HSE06 gives Sr2SnTiO6 (No. 225) (under 15 GPa pressure) a theoretical band-gap energy of 5.2 eV.
PBEsol predicts that MgCd2ZnSe4 (No. 38) (uniaxial ε_[100] = -3.6%, ε⊥ = 0) has an E_strain of 9.506 meV atom⁻¹ and a σ (uniaxial, tension positive) of -3.100 GPa.